Relaxed structures from a DFT study of randomly placed Si atoms on Al sites in RhAl (Pm-3m); 2.8 per 100 lattice sites, or 6% of the Al sites

They can include metastable forms, forms that only their symmetry keeps from distorting, and reference structures, such as a clean host or a free molecule. Many lattices were held, and may come from another functional. Learned potentials proposed many of the starting structures, and made any amorphous part.

A periodic cell (100 Al, 106 Rh and 6 Si atoms), relaxed in PBEsol with the lattice free:
212
Lattice="-0.0021 -11.8816 5.9368 2.9807 -5.9511 -11.8951 14.8487 2.9701 2.9627" pbc="T T T"
Rh 2.978 -5.948 -11.887
Al 4.465 -7.436 -10.438
Rh 3.006 -8.893 -8.899
Rh 5.918 -8.89 -8.888
Rh 3.01 -5.978 -8.886
Rh 5.924 -5.975 -8.891
Rh 8.943 -5.919 -8.893
Rh 11.861 -5.926 -8.907
Al 7.429 -10.399 -7.467
Al 7.458 -7.437 -7.463
Al 4.468 -13.374 -7.44
Al 4.472 -10.427 -7.437
Al 10.397 -10.404 -7.442
Al 10.395 -7.467 -7.438
Si 4.463 -7.434 -7.434
Al 13.37 -7.435 -7.45
Al 7.403 -4.467 -7.437
Si 10.403 -4.464 -7.438
Al 13.399 -4.465 -7.446
Al 16.346 -4.464 -7.443
Al 4.461 -4.439 -7.43
Rh 2.981 -14.857 -5.953
Rh 5.954 -14.852 -5.955
Rh 2.983 -11.882 -5.955
Rh 11.882 -11.896 -5.961
Rh 3.022 -8.88 -5.989
Rh 11.878 -8.917 -5.963
Rh 14.856 -8.919 -5.963
Rh 5.941 -6.012 -5.958
Rh 8.906 -5.956 -5.953
Rh 14.855 -5.952 -5.959
Rh 2.986 -5.948 -5.954
Rh 11.846 -5.921 -5.992
Rh 8.946 -3.016 -5.986
Rh 11.861 -3.007 -5.984
Rh 14.856 -2.977 -5.953
Rh 5.978 -11.852 -5.927
Rh 8.89 -11.86 -5.932
Rh 5.975 -8.893 -5.927
Rh 8.848 -8.915 -5.896
Rh 2.948 -3.014 -5.916
Rh 5.945 -2.98 -5.949
Al 7.434 -16.351 -4.467
Al 4.464 -16.345 -4.468
Al 4.465 -13.369 -4.469
Al 7.445 -13.411 -4.471
Al 10.4 -13.377 -4.476
Al 13.364 -13.384 -4.478
Al 4.439 -10.396 -4.471
Si 7.426 -10.438 -4.47
Al 10.424 -10.402 -4.473
Al 13.375 -10.406 -4.475
Al 16.342 -10.405 -4.479
Si 7.433 -7.393 -4.475
Al 10.422 -7.435 -4.475
Al 13.367 -7.43 -4.48
Al 16.345 -7.433 -4.478
Si 1.493 -4.461 -4.463
Al 4.487 -4.466 -4.466
Al 13.369 -4.46 -4.472
Al 16.314 -4.46 -4.473
Al 7.43 -4.438 -4.474
Al 10.397 -1.494 -4.467
Al 13.37 -1.496 -4.471
Al 16.345 -1.494 -4.497
Al 4.437 -7.434 -4.442
Al 10.398 -4.467 -4.445
Rh 2.979 -14.86 -2.979
Rh 5.952 -14.857 -2.985
Rh 8.941 -14.88 -2.964
Rh 11.86 -14.884 -2.968
Rh 14.853 -14.859 -2.993
Rh 2.983 -11.887 -2.98
Rh 5.972 -11.857 -3.008
Rh 8.89 -11.862 -3.012
Rh 11.882 -11.896 -2.99
Rh 14.854 -11.89 -2.989
Rh 2.985 -8.913 -2.98
Rh 6.004 -8.919 -3.048
Rh 8.859 -8.92 -3.04
Rh 11.877 -8.919 -2.987
Rh 14.856 -8.915 -2.99
Rh 5.968 -5.98 -3.013
Rh 8.884 -5.981 -3.017
Rh 2.95 -5.915 -3.014
Rh 11.883 -5.949 -2.991
Rh 14.859 -5.945 -2.99
Rh 2.949 -3.001 -3.001
Rh 5.937 -2.976 -2.979
Rh 8.915 -2.976 -2.987
Rh 11.891 -2.978 -2.992
Rh 14.893 -2.946 -2.956
Al 4.458 -13.372 -1.496
Al 7.432 -13.374 -1.501
Al 13.369 -13.376 -1.504
Al 16.345 -13.377 -1.504
Al 10.397 -13.345 -1.507
Al 1.49 -10.404 -1.492
Al 4.468 -10.4 -1.501
Al 7.429 -10.401 -1.475
Al 10.394 -10.398 -1.506
Al 13.37 -10.404 -1.502
Al 16.34 -10.403 -1.505
Al 1.489 -7.427 -1.493
Al 4.46 -7.429 -1.503
Al 7.428 -7.437 -1.472
Al 10.394 -7.436 -1.507
Al 13.37 -7.432 -1.501
Al 16.343 -7.431 -1.508
Al 1.488 -4.457 -1.46
Al 4.458 -4.462 -1.498
Al 7.427 -4.463 -1.496
Al 10.398 -4.464 -1.501
Al 13.374 -4.458 -1.5
Al 16.343 -4.488 -1.506
Al 1.487 -1.489 -1.489
Al 4.455 -1.49 -1.49
Al 7.426 -1.516 -1.491
Al 10.395 -1.488 -1.497
Al 13.342 -1.489 -1.497
Rh 2.977 -11.893 -0.01
Rh 5.941 -11.894 -0.011
Rh 8.915 -11.898 -0.013
Rh 11.884 -11.895 -0.015
Rh 14.854 -11.889 -0.013
Rh 2.977 -8.916 -0.011
Rh 5.937 -8.915 -0.015
Rh 8.917 -8.917 -0.017
Rh 11.88 -8.92 -0.018
Rh 14.857 -8.917 -0.016
Rh 2.975 -5.944 -0.011
Rh 5.938 -5.944 -0.016
Rh 8.914 -5.944 -0.02
Rh 11.883 -5.946 -0.019
Rh 14.858 -5.941 -0.017
Rh 2.975 -2.97 0
Rh 5.937 -2.968 -0.002
Rh 8.915 -2.968 -0.01
Rh 11.887 -2.975 -0.012
Rh 14.884 -2.947 -0.042
Rh 2.978 0.001 0.009
Rh 5.965 0.026 -0.023
Rh 8.885 0.025 -0.031
Rh 11.88 -0.002 -0.005
Rh 14.878 -0.03 -0.035
Al 4.458 -13.371 1.482
Al 7.432 -13.373 1.472
Al 1.486 -13.345 1.479
Al 1.487 -10.398 1.479
Al 4.46 -10.402 1.48
Al 7.425 -10.403 1.45
Al 10.395 -10.404 1.474
Al 13.372 -10.406 1.473
Al 16.339 -10.406 1.471
Al 1.485 -7.428 1.477
Al 4.46 -7.433 1.481
Al 7.426 -7.432 1.478
Al 10.394 -7.433 1.475
Al 13.366 -7.43 1.468
Al 1.484 -4.454 1.486
Al 4.448 -4.453 1.481
Al 7.426 -4.459 1.473
Al 10.398 -4.459 1.473
Al 13.371 -4.456 1.466
Al 4.461 -1.474 1.485
Al 7.425 -1.48 1.478
Al 10.386 -1.479 1.476
Al 13.367 -1.49 1.472
Al 10.388 1.486 1.48
Al 13.367 1.481 1.475
Rh 2.978 -11.891 2.967
Rh 5.968 -11.86 2.991
Rh 8.885 -11.862 2.985
Rh 11.882 -11.889 2.951
Rh 14.879 -11.914 2.982
Rh 2.975 -8.91 2.964
Rh 5.968 -8.939 2.992
Rh 8.882 -8.943 2.986
Rh 11.877 -8.916 2.955
Rh 14.849 -8.921 2.954
Rh -0.001 -5.935 2.966
Rh 2.97 -5.937 2.968
Rh 5.937 -5.944 2.966
Rh 8.909 -5.947 2.957
Rh 11.879 -5.944 2.956
Rh 14.851 -5.946 2.955
Rh 5.934 -2.968 2.968
Rh 8.905 -2.966 2.961
Rh 11.878 -2.971 2.957
Rh 14.848 -2.974 2.954
Rh 11.874 -0.002 2.96
Rh 14.844 -0.001 2.961
Si 7.426 -10.399 4.443
Al 10.422 -10.399 4.443
Al 13.369 -10.402 4.443
Al 10.392 -7.429 4.443
Al 13.364 -7.428 4.444
Al 10.393 -4.457 4.443
Al 13.361 -4.458 4.444
Al 13.365 -1.483 4.45
Al 1.482 -10.396 4.454
Al 4.43 -10.395 4.451
Al 4.456 -7.423 4.452
Al 7.419 -7.395 4.451
Rh 5.964 -8.929 5.912
Rh 8.881 -8.935 5.908
Rh 11.872 -8.912 5.933
Rh 14.847 -8.918 5.933
Rh 11.874 -5.942 5.931
Rh 14.85 -5.942 5.929
Al 7.422 -10.394 7.417
Al 13.361 -7.422 7.418

A periodic cell (100 Al, 106 Rh and 6 Si atoms), relaxed in PBEsol with the lattice free:
212
Lattice="-2.9792 11.8979 5.9376 2.9776 -5.954 11.8848 14.8423 2.9595 0.0027" pbc="T T T"
Al 1.483 1.513 1.485
Al 4.455 1.486 1.479
Al 7.418 1.486 1.483
Al 10.389 1.477 1.489
Al 13.357 4.442 1.488
Al 7.415 4.455 1.51
Al 10.385 4.451 1.491
Rh 2.934 -0.026 2.94
Rh 5.934 -0.001 2.974
Rh 11.907 2.936 3.002
Rh 14.842 2.911 2.974
Rh -0.004 2.971 2.967
Rh 2.97 2.97 2.962
Rh 5.935 2.97 2.962
Rh 8.914 2.969 2.963
Rh 11.865 5.93 2.967
Rh 0.025 5.974 2.995
Rh 2.943 5.97 2.987
Rh 5.958 5.969 2.987
Rh 8.876 5.965 2.992
Al 1.509 -1.486 4.481
Al 4.454 -1.489 4.455
Al 1.481 1.481 4.453
Al 4.448 1.48 4.452
Al 7.421 1.479 4.459
Al 10.367 1.477 4.46
Si 13.361 1.475 4.459
Al 1.483 4.432 4.452
Al 7.421 4.426 4.457
Al 4.451 4.461 4.457
Al 10.388 4.451 4.457
Al 13.359 4.471 4.453
Al -1.516 7.438 4.457
Si 1.474 7.437 4.457
Al 4.447 7.432 4.453
Si 7.42 7.431 4.456
Al 10.411 7.424 4.455
Al 13.358 7.427 4.456
Al 7.412 10.427 4.456
Al 10.382 10.398 4.461
Rh 2.968 0.003 5.938
Rh 5.938 -0.003 5.949
Rh 11.905 0.015 5.925
Rh 14.815 0.011 5.911
Rh 11.902 2.935 5.917
Rh 14.812 2.934 5.909
Rh -0.003 2.975 5.94
Rh 2.97 2.976 5.939
Rh 5.936 2.973 5.942
Rh 8.913 2.97 5.947
Rh 11.866 5.932 5.944
Rh 0.027 5.983 5.908
Rh 2.941 5.971 5.911
Rh 5.958 5.968 5.912
Rh 8.873 5.968 5.913
Rh -0.008 8.924 5.94
Rh 2.929 8.892 5.911
Rh 5.951 8.893 5.916
Rh 8.872 8.888 5.915
Rh 11.868 8.915 5.944
Rh 2.957 11.895 5.944
Rh 5.926 11.889 5.947
Rh 8.902 11.877 5.948
Rh 8.913 -0.007 5.955
Rh -2.948 11.872 5.974
Rh -0.04 11.868 5.97
Rh 11.903 11.913 5.981
Al 1.486 -1.489 7.424
Al 4.459 -1.494 7.429
Al 7.429 -1.498 7.407
Al 10.395 -1.497 7.403
Al 1.481 1.484 7.421
Al 4.458 1.481 7.431
Al 7.427 1.473 7.436
Al 10.391 1.469 7.434
Al 10.39 4.45 7.419
Al 13.357 4.444 7.426
Al 1.483 4.461 7.422
Al 4.45 4.465 7.416
Al 7.419 4.455 7.424
Al 4.447 7.431 7.42
Al 10.382 7.424 7.425
Al 13.359 7.423 7.422
Si -1.492 10.408 7.423
Al 1.5 10.407 7.424
Al 4.447 10.396 7.42
Al 7.418 10.403 7.432
Al 10.382 10.397 7.427
Al 13.351 10.373 7.428
Al 10.356 13.371 7.405
Al 13.356 1.468 7.459
Al 1.476 7.436 7.45
Al 7.414 7.428 7.453
Rh 2.977 -2.983 8.91
Rh 5.977 -2.961 8.94
Rh 2.976 -0.003 8.909
Rh 5.974 -0.034 8.941
Rh 11.844 -0.042 8.936
Rh 14.844 -0.019 8.907
Rh 0 2.974 8.908
Rh 2.97 2.97 8.91
Rh 5.937 2.962 8.911
Rh 8.907 2.957 8.91
Rh 11.874 2.955 8.908
Rh 14.847 2.958 8.907
Rh 2.966 5.944 8.904
Rh 5.931 5.938 8.905
Rh 8.905 5.935 8.907
Rh 11.872 5.933 8.911
Rh -0.005 5.952 8.906
Rh 2.956 8.92 8.908
Rh 5.927 8.918 8.909
Rh 8.901 8.919 8.908
Rh 11.871 8.916 8.911
Rh -0.046 8.952 8.871
Rh 5.934 11.889 8.911
Rh 8.933 11.911 8.945
Rh 11.867 11.935 8.913
Rh 8.912 -2.932 8.971
Rh 8.91 -0.069 8.971
Al 4.463 -4.469 10.403
Al 4.43 -1.497 10.398
Si 7.391 -1.501 10.399
Si 10.432 -1.505 10.401
Al 13.393 -1.505 10.399
Al 16.34 -1.512 10.405
Al 1.487 1.483 10.397
Al 4.458 1.478 10.396
Al 7.428 1.5 10.399
Al 10.388 1.497 10.397
Al 13.361 1.469 10.401
Al 16.328 1.466 10.398
Al 10.391 4.45 10.399
Al 13.361 4.445 10.398
Al 1.483 4.457 10.396
Al 4.45 4.452 10.398
Al 7.42 4.454 10.397
Al 1.474 7.435 10.393
Al 4.447 7.426 10.397
Al 7.417 7.424 10.399
Al 10.387 7.418 10.398
Al 13.356 7.419 10.399
Al 4.443 10.405 10.396
Al 7.416 10.402 10.397
Al 10.388 10.374 10.395
Al 13.349 10.398 10.395
Rh 8.913 -2.931 11.831
Rh 8.908 -0.069 11.834
Rh 2.977 -2.988 11.886
Rh 5.979 -2.963 11.861
Rh 11.852 -2.966 11.864
Rh 14.848 -2.993 11.893
Rh 2.977 -0.009 11.889
Rh 5.978 -0.038 11.864
Rh 11.847 -0.043 11.862
Rh 14.844 -0.02 11.887
Rh 2.97 2.968 11.89
Rh 5.941 2.961 11.892
Rh 8.904 2.957 11.892
Rh 11.878 2.954 11.889
Rh 14.847 2.954 11.885
Rh -0.004 5.947 11.88
Rh 2.964 5.942 11.883
Rh 5.935 5.938 11.884
Rh 8.904 5.934 11.884
Rh 11.874 5.931 11.884
Rh 14.844 5.929 11.887
Rh -0.009 8.917 11.875
Rh 2.959 8.915 11.885
Rh 5.932 8.912 11.89
Rh 8.9 8.913 11.89
Rh 11.87 8.912 11.885
Al 4.462 1.474 13.339
Al 10.388 1.465 13.336
Al 4.462 -1.492 13.368
Al 7.433 -1.488 13.402
Al 1.49 1.482 13.372
Al 7.429 1.47 13.368
Al 13.356 1.466 13.367
Al 16.335 1.471 13.374
Al 7.421 4.442 13.377
Al 10.393 4.445 13.371
Al 13.357 4.438 13.374
Al 1.487 4.452 13.37
Al 4.451 4.452 13.37
Al 1.483 7.432 13.369
Al 4.454 7.433 13.372
Al 7.413 7.429 13.373
Al 10.385 7.422 13.371
Al 13.358 7.418 13.369
Al 10.381 10.396 13.367
Al 13.348 10.395 13.363
Rh 3.002 2.938 14.891
Rh 5.916 2.939 14.878
Rh 8.932 2.935 14.877
Rh 11.848 2.929 14.882
Rh 14.846 2.956 14.855
Rh -0.003 5.945 14.858
Rh 2.967 5.945 14.856
Rh 5.937 5.941 14.851
Rh 8.902 5.935 14.851
Rh 11.878 5.927 14.856
Rh 14.846 5.928 14.861
Rh 8.869 8.933 14.878
Rh 11.867 8.902 14.853
Al 7.422 4.443 16.339
Al 1.487 4.454 16.313
Al 4.451 4.478 16.342
Al 4.451 7.4 16.343
Al 7.415 7.399 16.34
Al 10.386 7.422 16.34
Al 13.361 7.417 16.343

A periodic cell (100 Al, 106 Rh and 6 Si atoms), relaxed in PBEsol with the lattice free:
212
Lattice="0.002 -5.9447 11.8925 -8.9092 8.9061 5.9394 -11.8858 -8.9111 -2.9722" pbc="T T T"
Rh -11.878 -8.907 -2.968
Al -13.369 -7.426 -1.483
Al -10.395 -7.423 -1.484
Rh -11.881 -8.909 0.01
Rh -14.853 -5.939 -0.002
Rh -11.876 -5.941 0
Rh -8.887 -5.91 -0.034
Rh -8.887 -3.003 -0.038
Rh -5.97 -3.005 -0.037
Al -13.369 -7.429 1.488
Al -10.399 -7.427 1.489
Al -16.342 -4.458 1.483
Al -13.369 -4.457 1.485
Al -10.397 -4.457 1.483
Al -7.427 -4.459 1.515
Al -4.457 -4.459 1.485
Al -13.371 -1.485 1.486
Al -10.395 -1.491 1.477
Al -7.426 -1.489 1.484
Al -4.459 -1.49 1.483
Al -1.485 -1.485 1.488
Al -4.455 1.486 1.486
Rh -17.797 0.038 2.938
Rh -14.882 0.037 2.937
Rh -11.913 -11.854 3.006
Rh -11.911 -8.946 3.013
Rh -8.921 -8.914 2.98
Rh -14.857 -5.945 2.976
Rh -11.88 -5.947 2.977
Rh -8.919 -5.945 2.972
Rh -5.939 -5.947 2.971
Rh -17.826 -2.965 2.972
Rh -14.852 -2.968 2.972
Rh -11.884 -2.977 2.974
Rh -8.914 -2.976 2.969
Rh -5.94 -2.974 2.965
Rh -2.973 -2.977 2.978
Rh -11.892 -0.003 2.973
Rh -8.913 -0.003 2.971
Rh -5.941 -0.004 2.969
Rh -2.971 0 2.98
Rh -8.915 2.967 2.966
Rh -5.94 2.971 2.969
Al -13.37 -7.403 4.431
Al -7.428 -7.429 4.429
Al -10.398 -1.49 4.425
Al -1.485 -1.488 4.432
Al -13.346 4.451 4.445
Si -13.371 -10.399 4.458
Al -10.365 -10.393 4.477
Al -10.401 -7.431 4.462
Al -16.336 -4.463 4.461
Al -13.363 -4.454 4.464
Al -10.397 -4.466 4.467
Al -7.431 -4.459 4.463
Al -4.456 -4.46 4.464
Al -19.305 -1.484 4.453
Al -16.338 -1.487 4.453
Al -13.369 -1.486 4.453
Al -7.427 -1.489 4.455
Al -4.454 -1.488 4.458
Al -16.338 1.456 4.482
Al -13.366 1.478 4.457
Al -10.397 1.479 4.456
Al -7.429 1.479 4.457
Al -4.452 1.482 4.46
Al -10.394 4.453 4.455
Al -7.426 4.455 4.454
Rh -11.906 -11.845 5.917
Rh -14.8 -8.916 5.943
Rh -11.929 -8.914 5.946
Rh -17.821 -2.973 5.944
Rh -14.848 -2.981 5.941
Rh -5.939 -2.985 5.936
Rh -17.824 -0.001 5.941
Rh -14.843 -0.002 5.938
Rh -5.94 -0.004 5.94
Rh -14.878 2.993 5.905
Rh -11.89 2.957 5.939
Rh -8.91 2.959 5.939
Rh -5.939 2.967 5.943
Rh -11.888 5.935 5.942
Rh -8.911 5.937 5.943
Rh -8.895 -8.887 5.98
Rh -14.822 -5.981 5.977
Rh -11.906 -5.975 5.972
Rh -8.89 -5.97 5.968
Rh -5.973 -5.975 5.971
Rh -11.851 -2.955 5.971
Rh -8.94 -2.955 5.967
Rh -2.946 -2.947 5.973
Rh -11.855 -0.037 5.969
Rh -8.939 -0.037 5.97
Rh -2.944 -0.034 5.98
Al -10.397 -10.395 7.433
Al -16.363 -7.434 7.427
Si -13.369 -7.429 7.431
Al -10.397 -7.441 7.432
Si -7.422 -7.426 7.432
Al -4.432 -7.432 7.436
Al -16.336 -4.463 7.428
Al -10.396 -4.495 7.43
Al -4.456 -4.461 7.429
Al -1.485 -4.487 7.432
Al -13.363 -4.43 7.431
Al -7.429 -4.432 7.429
Al -19.311 -1.493 7.432
Al -16.34 -1.492 7.43
Al -13.393 -1.492 7.43
Si -10.394 -1.491 7.429
Al -7.398 -1.492 7.427
Al -4.477 -1.487 7.433
Al -16.336 1.482 7.425
Al -13.366 1.479 7.424
Al -10.395 1.506 7.428
Al -7.425 1.478 7.427
Al -4.451 1.481 7.432
Al -10.395 4.45 7.428
Al -7.423 4.451 7.429
Al -13.367 -10.425 7.458
Rh -11.87 -11.878 8.917
Rh -8.864 -11.874 8.925
Rh -14.821 -8.882 8.881
Rh -11.902 -8.884 8.884
Rh -8.868 -8.921 8.922
Rh -5.997 -8.922 8.922
Rh -14.82 -5.974 8.894
Rh -11.905 -5.969 8.891
Rh -8.887 -5.979 8.888
Rh -5.971 -5.983 8.887
Rh -17.82 -5.946 8.922
Rh -2.977 -5.936 8.921
Rh -17.828 -2.976 8.923
Rh -14.848 -2.982 8.927
Rh -11.851 -2.956 8.89
Rh -8.939 -2.957 8.888
Rh -5.936 -2.988 8.919
Rh -2.942 -2.939 8.887
Rh -14.846 -0.012 8.922
Rh -11.853 -0.041 8.886
Rh -8.936 -0.039 8.885
Rh -5.936 -0.007 8.916
Rh -11.883 2.956 8.915
Rh -8.905 2.958 8.916
Rh -5.931 2.965 8.916
Rh -8.906 5.932 8.92
Al -13.369 -10.398 10.406
Al -10.422 -10.393 10.393
Si -7.426 -10.401 10.408
Al -16.336 -7.427 10.402
Al -13.371 -7.424 10.438
Al -10.396 -7.432 10.401
Al -7.426 -7.405 10.433
Al -4.457 -7.431 10.406
Al -19.31 -4.459 10.403
Al -16.334 -4.467 10.37
Al -13.363 -4.46 10.399
Al -10.396 -4.469 10.391
Al -7.429 -4.459 10.398
Al -4.453 -4.46 10.398
Al -1.485 -4.458 10.404
Al -16.335 -1.493 10.405
Al -13.372 -1.493 10.408
Al -10.394 -1.492 10.43
Al -7.425 -1.493 10.401
Al -4.449 -1.488 10.402
Al -13.364 1.472 10.396
Al -10.394 1.476 10.397
Al -7.428 1.475 10.397
Al -10.393 4.45 10.402
Al -7.425 4.454 10.406
Rh -14.851 -8.911 11.881
Rh -11.874 -8.915 11.885
Rh -8.917 -5.951 11.885
Rh -5.936 -5.95 11.885
Rh -17.795 -5.913 11.918
Rh -14.882 -5.914 11.912
Rh -11.884 -5.946 11.882
Rh -2.968 -5.942 11.893
Rh -17.804 -3.002 11.923
Rh -14.882 -3.004 11.921
Rh -11.89 -2.978 11.879
Rh -8.911 -2.982 11.88
Rh -5.936 -2.978 11.886
Rh -2.967 -2.97 11.886
Rh -14.881 0.018 11.92
Rh -11.891 -0.007 11.879
Rh -8.908 -0.003 11.88
Rh -5.932 -0.006 11.888
Rh -11.889 2.968 11.881
Rh -8.906 2.969 11.885
Al -16.338 -7.459 13.375
Al -19.338 -4.451 13.374
Si -16.338 -4.461 13.377
Al -13.343 -4.457 13.377
Al -10.395 -4.46 13.374
Al -7.423 -4.461 13.375
Al -16.339 -1.493 13.351
Al -13.372 -1.492 13.373
Al -10.396 -1.491 13.374
Al -7.424 -1.492 13.373
Al -4.45 -1.485 13.371
Al -10.392 1.478 13.371
Al -7.418 1.485 13.378
Rh -14.905 -2.97 14.863
Rh -11.893 -2.977 14.859
Rh -11.89 -0.007 14.857
Rh -8.911 -0.003 14.858
Rh -5.939 0.002 14.858
Rh -8.902 2.971 14.86
Al -10.393 1.479 16.348
Al -7.421 1.482 16.348
